Computed values

1. ordered HgTe₀.₂₅Se₀.₅S₀.₂₅ (I4̄2m, no. 121): r²SCAN+rVV10 percentage change in lattice constant a for a volume change of 1% 0.33, percentage change in lattice constant c for a volume change of 1% 0.33
2. beta-MoGe2 (I4/mmm): r2SCAN relative increase in electrical resistivity with temperature at room temperature 0.38 % per K, electrical resistivity at 77 K 2.9 μΩ·cm, ρ_wire (8 nm, 300 K, best of three axes) 39 μΩ·cm, current-weighted electron mean free path at room temperature 23 nm, Drude relaxation time at room temperature 39 fs, electronic thermal conductivity κe at room temperature estimated using the Wiedemann-Franz law 27 W/(m·K)
3. platinum(II) sulfate (P4₂/m, no. 84): r2SCAN average on-site force constant of Pt 398 N/m, average on-site force constant of S 1131 N/m, average on-site force constant of O 384 N/m
4. Au₂Ba₄O (P2₁/m, no. 11): r2SCAN (remark: has imaginary modes; without LO-TO splitting) maximum zone-center phonon frequency (no LO-TO splitting) 291 cm⁻¹
5. AsSSe (P2₁, no. 4): r²SCAN and r²SCAN+rVV10 highest infrared-active longitudinal optical mode frequency 370 cm⁻¹
6. ordered ZnTe₀.₂Se₀.₈ (R3m, no. 160): r²SCAN with spin–orbit coupling (remark: The undoped crystal's own electrons and holes change the coefficient by 10 μV/K or more up to 10¹⁸ per cm³ at 900 K, and the second set's often at heavier doping and lower temperature too. Those values hang on the gap, and on giving electrons and holes the same relaxation time. r2SCAN usually makes a gap too narrow. HSE06 gives these bands a gap of 1.17 eV) intrinsic electrical conductivity in the a direction divided by the relaxation time at 600 K 0.0030 ×10¹⁸ per Ω m s, intrinsic electrical conductivity in the a direction divided by the relaxation time at 900 K 0.048 ×10¹⁸ per Ω m s, intrinsic c-axis conductivity normalised by the relaxation time τ at 600 K 0.0019 ×10¹⁸ per Ω m s, intrinsic c-axis conductivity normalised by the relaxation time τ at 900 K 0.032 ×10¹⁸ per Ω m s
7. Dy2CdGe2 (P4/mbm), holes: r²SCAN with spin–orbit coupling (remark: The undoped crystal's own electrons and holes change the coefficient by 10 μV/K or more up to 10²¹ per cm³ at 300 K, up to 10²¹ at 600 K and up to 10²¹ at 900 K, and the second set's often at heavier doping and lower temperature too. Those values hang on the overlap, and on giving electrons and holes the same relaxation time. r2SCAN can close a real gap. In the DFT code and without spin-orbit coupling, HSE06 gives these bands no gap) S (900 K, doping 1e+18 cm⁻³) 6 μV/K, S (900 K, doping 1e+19 cm⁻³) 6 μV/K, S (900 K, doping 1e+20 cm⁻³) 6 μV/K, S (900 K, doping 1e+21 cm⁻³) 7 μV/K
8. wurtz-kesterite copper zinc silicon sulfide: r2SCAN dimensionless Fröhlich coupling strength for electrons 0.307, polaron binding energy for electrons 13 meV, electron-polaron mass m_pol 0.25 m0, Fröhlich electron-phonon coupling parameter for holes 0.731, polaron binding energy for holes 32 meV, averaged LO-phonon energy ELO 42 meV
9. CoLa₃NiO₈Sr (Pm, no. 6): r²SCAN+U (remark: has imaginary modes; without LO-TO splitting) maximum zone-center phonon frequency (no LO-TO splitting) 680 cm⁻¹
10. F₆Sn₂Sr (C2/c, no. 15), mobile holes (h⁺): HSE06 with spin–orbit coupling S (900 K, doping 1e+18 cm⁻³) 776 μV/K, S (900 K, doping 1e+19 cm⁻³) 578 μV/K, S (900 K, doping 1e+20 cm⁻³) 379 μV/K, S (900 K, doping 1e+21 cm⁻³) 178 μV/K
11. Rb₂Te₅ (C2/m, no. 12): r²SCAN with spin–orbit coupling (remark: The undoped crystal's own electrons and holes change the coefficient by 10 μV/K or more up to 10¹⁸ per cm³ at 600 K and up to 10¹⁹ at 900 K, and the second set's often at heavier doping and lower temperature too. Those values, of which some even have their sign reversed, hang on the gap, and on giving electrons and holes the same relaxation time. r2SCAN usually makes a gap too narrow. HSE06 gives these bands a gap of 0.76 eV) S (undoped, 300 K) -306 μV/K, S (undoped, 600 K) -225 μV/K, S (undoped, 900 K) -198 μV/K
12. ordered BeSiAs₁.₅P₀.₅ (C2, no. 5): r2SCAN wavenumber of the most intense Raman band 254 cm⁻¹, area percentage of the strongest Raman peak 16, scattering efficiency of the most intense Raman band 1200 ×10⁻⁹ per cm per sr, combined scattering efficiency of all Raman-active modes 7100 ×10⁻⁹ per cm per sr, average electronic contribution to the dielectric constant 9.41
13. BaB2O4 (R3c): r2SCAN average on-site force constant of Ba 100 N/m, average on-site force constant of B 650 N/m, average on-site force constant of O 385 N/m
14. NbSbSi (P4/nmm, no. 129), CB electrons: r²SCAN with spin–orbit coupling (remark: The undoped crystal's own electrons and holes change the coefficient by 10 μV/K or more up to 10²¹ per cm³ at 300 K, up to 10²¹ at 600 K and up to 10²¹ at 900 K, and the second set's often at heavier doping and lower temperature too. Those values hang on the overlap, and on giving electrons and holes the same relaxation time. HSE06 gives these bands no gap) peak thermoelectric power factor per relaxation time at room temperature 0.70 ×10¹⁰ W/(m K² s), peak thermoelectric power factor per relaxation time at 600 K 1.3 ×10¹⁰ W/(m K² s), peak thermoelectric power factor per relaxation time at 900 K 1.7 ×10¹⁰ W/(m K² s)
15. beta-copper(I) iodide (P3̄m1, no. 164), mobile holes (h⁺): HSE06 with spin–orbit coupling peak thermoelectric power factor per relaxation time at room temperature 3.6 ×10¹⁰ W/(m K² s), peak thermoelectric power factor per relaxation time at 600 K 12 ×10¹⁰ W/(m K² s), peak thermoelectric power factor per relaxation time at 900 K 24 ×10¹⁰ W/(m K² s)
16. AuCuGa₂O₄ (P6̄m2, no. 187), at 600 kelvin: r2SCAN force from third-order IFCs as % of that from second-order IFCs at classical thermal displacements 23, 4ph percentage of the scattering rate of heat-carrying modes 15, percentage of lattice thermal conductivity from wave-like tunnelling 4
17. ordered Mg₀.₅Zn₀.₅Se (Pmn2₁, no. 31): r2SCAN powder d_eff 5.60 pm/V, max. d_SHG (all polarizations parallel) 10.3 pm/V, Miller's rule coefficient Δ 0.076 pm/V
18. strontium thioaluminate (Fddd, no. 70): r2SCAN average on-site force constant of Sr 62 N/m, average on-site force constant of Al 213 N/m, average on-site force constant of S 146 N/m
19. B₃Be₃F₄LiO₉Sr₃ (R3m, no. 160), at 600 kelvin: r2SCAN lattice heat conductivity 1.3 W/(m·K), isotopically pure lattice thermal conductivity 1.3 W/(m·K), lattice contribution to the thermal conductivity with 100 nm grains 1.3 W/(m·K), thermal diffusivity α (lattice only) 0.42 mm²/s, heat capacity at constant volume (Cv) 3.12 MJ/(m³ K), anharmonic phonon linewidth as a percentage of phonon frequency (weighted by heat capacity) 6.0
20. CLaO (C2/m, no. 12), CB electrons: r²SCAN with spin–orbit coupling S (600 K, doping 1e+18 cm⁻³) -727 μV/K, S (600 K, doping 1e+19 cm⁻³) -529 μV/K, S (600 K, doping 1e+20 cm⁻³) -331 μV/K, S (600 K, doping 1e+21 cm⁻³) -142 μV/K
21. La₂O₅Sr₂ (Cmce, no. 64): HSE06 optical permittivity ε_opt 4.00, n 2.00, birefringence magnitude 0.059, reflectivity below the band gap 0.111, high-frequency polarizability α∞ 17.1 Å³ per formula unit
22. magnesium gallium selenide (I4̄, no. 82): r²SCAN+rVV10 phonon free energy at 50 K 31 meV atom⁻¹, phonon free energy at 100 K 27 meV atom⁻¹, phonon free energy at 200 K 6 meV atom⁻¹, phonon free energy at 298 K -24 meV atom⁻¹, phonon free energy at 600 K -162 meV atom⁻¹, phonon free energy at 1000 K -403 meV atom⁻¹
23. dicopper antimonide (P4/nmm, no. 129): r2SCAN rms displacement of Cu along c at 298 K 0.101 Å, u_rms,⊥c(Cu, 298 K) 0.113 Å, rms displacement of Sb along c at 298 K 0.085 Å, u_rms,⊥c(Sb, 298 K) 0.094 Å
24. ScNbO4 (Pnc2): r2SCAN average volume per atom 11.7 Å^3/atom
25. Ca3NF3 (Pm-3m): r2SCAN square root of the per-axis mean-square displacement (MSD) of Ca at 0 K 0.047 Å, square root of the per-axis mean-square displacement (MSD) of N at 0 K 0.056 Å, square root of the per-axis mean-square displacement (MSD) of F at 0 K 0.067 Å
26. Ba2ScTaS6 (P21/c): r²SCAN with spin–orbit coupling (remark: The undoped crystal's own electrons and holes change the coefficient by 10 μV/K or more up to 10¹⁹ per cm³ at 900 K, and the second set's often at heavier doping and lower temperature too. Those values, of which some even have their sign reversed, hang on the gap, and on giving electrons and holes the same relaxation time. r2SCAN usually makes a gap too narrow. HSE06 gives these bands a gap of 1.47 eV) Seebeck coefficient S (undoped, DOS scattering, 600 K) -820 μV/K, Seebeck coefficient S (undoped, DOS scattering, 900 K) -592 μV/K
27. TiVF6 (R-3): r²SCAN+U square root of the per-axis mean-square displacement (MSD) of Ti at 0 K 0.039 Å, square root of the per-axis mean-square displacement (MSD) of V at 0 K 0.041 Å, square root of the per-axis mean-square displacement (MSD) of F at 0 K 0.066 Å
28. famatinite-type Cu₃SbSe₄, at 300 kelvin: r2SCAN lattice heat conductivity 4.7 W/(m·K), isotopically pure lattice thermal conductivity 4.7 W/(m·K), lattice contribution to the thermal conductivity with 100 nm grains 2.5 W/(m·K), thermal diffusivity α (lattice only) 2.7 mm²/s, heat capacity at constant volume (Cv) 1.76 MJ/(m³ K), anharmonic phonon linewidth as a percentage of phonon frequency (weighted by heat capacity) 3.2 [measured: thermal conductivity = 3 W/(m K)]
29. La₂S₅Zr (Pnma, no. 62): r2SCAN dimensionless Fröhlich coupling strength for electrons 1.37, polaron binding energy for electrons 48 meV, electron-polaron mass m_pol 1.0 m0, Fröhlich electron-phonon coupling parameter for holes 1.14, polaron binding energy for holes 40 meV, polaron mass for holes 0.66 m0
30. GePtSe (Pca2₁, no. 29): r2SCAN energy above the convex hull 0.0 meV atom⁻¹, E_coh 4.65 eV/atom, crystal density 10.33 g cm⁻³, spin-orbit-corrected formation energy per atom -0.602 eV/atom [measured: density = 10.52 g/cm³ (orthorhombic, X-ray density)]
31. AsS₂Sb₂ (C2/m, no. 12), Sb 3d XPS peak, reference: antimony, in space group 166: r2SCAN VBM-referenced binding energy (BE) 528.83 eV, BE shift 0.63 eV, core-level shift in the initial-state approximation 0.05 eV, final-state screening contribution to the chemical shift 0.58 eV
32. Cu₂O₂Sr (I4₁/amd, no. 141): r2SCAN fixed-lattice dE_VBM/dT at room temperature 0.17 meV/K, zero-point shift ΔE_VBM without lattice expansion 79 meV, valence band edge shift at room temperature (fixed lattice) 108 meV